First-principles data

1. ordered InSb0.25As0.5P0.25 (P-42m), (110)-plane biaxial strain: -2%: GFN1-xTB (tight binding) energy relative to the unstrained structure -14.64 meV/atom, average of the two in-plane principal stresses (tension taken as positive) 1.832 GPa
2. ordered CoGe0.4Si0.6 (P4/mmm), (001)-plane biaxial strain: +0.75%: SevenNet-0 (machine-learned potential) energy relative to the unstrained structure 0.850 meV/atom, average of the two in-plane principal stresses (tension taken as positive) 1.605 GPa
3. CaAgAs (P6_3/mmc), ε = +3% along [11-20], all other strain components zero: SevenNet-l3i5 (machine-learned potential) energy relative to the unstrained structure 6.739 meV/atom, tension-positive uniaxial stress 2.990 GPa
4. ordered Ta0.5Nb0.5WMo (Amm2), (100)-plane biaxial strain: +1.6%: MACE-MPA-0 (machine-learned potential) energy relative to the unstrained structure 14.28 meV/atom, average of the two in-plane principal stresses (tension taken as positive) 8.349 GPa
5. cuprite-type Ag2O, (110)-plane biaxial strain: +1.6%: DFT (PBEsol) energy relative to the unstrained structure -0.183 meV/atom, average of the two in-plane principal stresses (tension taken as positive) -0.077 GPa
6. VPbS2 (P6_3/mmc), (11-20)-plane biaxial strain: -2%: DFT (r2SCAN) energy relative to the unstrained structure 10.59 meV/atom, average of the two in-plane principal stresses (tension taken as positive) -4.251 GPa
7. ZnBi2Te4, freestanding sheet, +3.6% in-plane biaxial strain: DFT (PBE) energy relative to the unstrained structure 15.50 meV/atom, average in-plane stress σ2D (+ tensile, − compressive) 2.784 N/m
8. ordered Mg0.5Zn0.5O (P4/mmm), biaxially strained by +3% in the (001) plane, cell otherwise fixed: PET-OMat-S+D3(BJ) (machine-learned potential) energy relative to the unstrained structure 18.23 meV/atom, average of the two in-plane principal stresses (tension taken as positive) 9.263 GPa
9. In3Ga3P5As (P3m1), under +3% shear between [1-100] and [0001]: GFN1-xTB (tight binding) energy relative to the unstrained structure 1.403 meV/atom, shear component of the stress tensor 0.609 GPa
10. Si3As4 (P31c), (0001)-plane biaxial strain: -2.4%: DFT (PBEsol) energy relative to the unstrained structure 8.521 meV/atom, average of the two in-plane principal stresses (tension taken as positive) -2.501 GPa
11. NiCr2Se4 (Fd-3m), ε = +1.5% along [001], all other strain components zero: MACE-MPA-0 (machine-learned potential) energy relative to the unstrained structure 1.589 meV/atom, tension-positive uniaxial stress 1.737 GPa
12. Sr2HfRuO6 (P4/mmm), (100)-plane biaxial strain: -2.4%: SevenNet-0 (machine-learned potential) energy relative to the unstrained structure 12.76 meV/atom, average of the two in-plane principal stresses (tension taken as positive) -6.562 GPa
13. YSc2InN4 (Pmm2), (001)-plane biaxial strain: +1%: PET-OMAD-S (machine-learned potential) energy relative to the unstrained structure 2.899 meV/atom, average of the two in-plane principal stresses (tension taken as positive) 3.731 GPa
14. HfZr5N6 (P2/m), (001)-plane biaxial strain: -1.2%: PET-OMat-S (machine-learned potential) energy relative to the unstrained structure 4.286 meV/atom, average of the two in-plane principal stresses (tension taken as positive) -4.816 GPa
15. Y2CdP2Br2 (R3m), (0001)-plane biaxial strain: -0.75%: DFT (PBE) energy relative to the unstrained structure 0.970 meV/atom, average of the two in-plane principal stresses (tension taken as positive) -0.629 GPa
16. rutile NiF2 (P4_2/mnm), biaxially strained by +1.6% in the (001) plane, cell otherwise fixed: PET-OMat-S (machine-learned potential) energy relative to the unstrained structure 4.124 meV/atom, average of the two in-plane principal stresses (tension taken as positive) 3.436 GPa